DFT results

Task: estimate the GGA-PBEsol result for Ge incorporated on the Tl sublattice (Ge(Tl)) in AgCuTl2Cl6 (space group I4/mmm) (substitution level 1/8) (remark: doubtful: the cell's symmetry or starting geometry may have kept it from a lower structure).
Answer: mean dopant-site bond length (CN = 12) 3.346 Å and volume change per atom 2.410 %

Task: estimate the vdW-DF3-opt2 result for a (11-20) film of Hf3TiP4 (about 7 Å thick).
Answer: work function Φ 4.37 eV

Task: estimate the TM result for Mg2TiAu3 (space group P4/mmm).
Answer: electronic density of states near the Fermi level (within about 0.2 eV) 0.507 states/eV per atom, degree of spin polarisation around E_F 16.95 % and maximum atom-resolved spin moment 0.662 μB

Q: What does SCAN give for Cl incorporated on the C sublattice (Cl(C)) (site 2 of 3) in Ti8C5 (space group R-3m) (20% Cl doping)?
A: The electronic density of states near the Fermi level (within about 0.4 eV) is 0.493 states/eV per atom.

Task: estimate the PET-OMat-S (machine-learned potential) result for a neutral native N interstitial (N(i)) in Sc2GaAl2N5 (space group Imm2) (supercell size: 50 atoms, reference: pure elements) (remark: doubtful).
Answer: defect formation energy 1.99 eV

Task: estimate the LDA result for the (11-20) surface of GaAlAs2 (space group P-3m1) (9.4 Å film) (remark: doubtful: the cell's symmetry or starting geometry may have kept it from a lower structure).
Answer: work function Φ 5.28 eV

Q: What does r²SCAN give for a neutral Ni vacancy (V(Ni)) in Co6PtNi2Al3 (space group C2/m) (periodic cell with 24 atoms)?
A: The electronic density of states near the Fermi level (within about 0.4 eV) is 0.658 states/eV per atom, the degree of spin polarisation around E_F is -52.02 %, the total magnetic moment per cell is 22.04 μB and the maximum atom-resolved spin moment is 1.919 μB.

Task: estimate the HSE06 result for Ir2RhCoAl4 (space group R-3m).
Answer: electronic density of states near the Fermi level (within about 0.4 eV) 0.261 states/eV per atom

Task: estimate the GGA-PBEsol result for W incorporated on the Nb sublattice (W(Nb)) in NbAu2 (space group I4/mmm) (substitution level 1/9).
Answer: electronic density of states near the Fermi level (within about 0.4 eV) 0.655 states/eV per atom

Q: What does HISS give for an atomically thin sheet of ZrS2Br2 (space group C2/m) (3 ML)?
A: The electron affinity (EA) is 4.28 eV.

Task: estimate the r²SCAN result for Cd incorporated on the Mg sublattice (Cd(Mg)) in MgIn2Po4 (space group I-4) (substitution level 1/5).
Answer: energy of substitution 0.72 eV

Q: What does r²SCAN give for a (110) slab of ZrV4Ru5 (space group P4/mmm) (t_film = 6.3 Å)?
A: The surface energy is 2.53 J/m^2.

Q: What does N12 give for Ba2YPd3Sb4 (space group C222)?
A: The electronic density of states near the Fermi level (within about 0.4 eV) is 0.410 states/eV per atom.

Q: What does r²SCAN give for NbW2MoCo8 (space group P3m1) (remark: doubtful: a missing or small moment may come from starting with too little spin, or none)?
A: The electronic density of states near the Fermi level (within about 0.4 eV) is 1.406 states/eV per atom.

Q: What does PET-OMat-S (machine-learned potential) give for a neutral Nb-on-W antisite (next to 4 Mo, 2 Nb and 2 W) in Nb3W3Mo2 (space group Immm) (32-atom cell, from the pure elements)?
A: The defect formation energy is 0.04 eV.

Q: What does HSE06 give for a (001) slab of BaSr (space group Fd-3m) (t_film = 9.6 Å)?
A: The calculated band gap E_g is 0.00 eV.

Q: What does HISS give for the (101) surface of K2MnCl4Br2 (space group I4/mmm) (22.6 Å film) (remark: doubtful: it includes the strain energy of another functional's geometry)?
A: The surface energy is 0.06 J/m^2.

Task: estimate the AM05 result for a (110) slab of CuPtSb (space group F-43m) (t_film = 6.4 Å) (remark: doubtful: it includes the strain energy of another functional's geometry).
Answer: surface energy 1.05 J/m^2

Q: What does GGA-PBEsol give for CaCdV2O7 (space group C2)?
A: The compression modulus is 84 GPa.

Task: estimate the r²SCAN result for Ni2AuInSb (space group P3m1).
Answer: electronic density of states near the Fermi level (within about 0.4 eV) 0.426 states/eV per atom

Task: estimate the r²SCAN result for the (010) surface of Ni2SeTe2 (space group P-1) (10.6 Å film).
Answer: mean nearest-neighbor separation 2.366 Å, slab thickness between the outermost nuclei 9.402 Å and shortest interatomic distance 2.261 Å

Task: estimate the GGA-PBEsol result for Rb2Hg2SnI4 (space group I4/mmm) (remark: without LO-TO splitting).
Answer: top zone-centre optical mode 119 cm-1

Task: estimate the r²SCAN result for a neutral Sn vacancy in ZrPdSn (space group P63/mmc) (36-atom cell, from the pure elements).
Answer: defect formation energy 1.99 eV

Q: What does vdW-DF2 give for CoNiSi2 (space group P21)?
A: The electronic density of states near the Fermi level (within about 0.2 eV) is 0.403 states/eV per atom.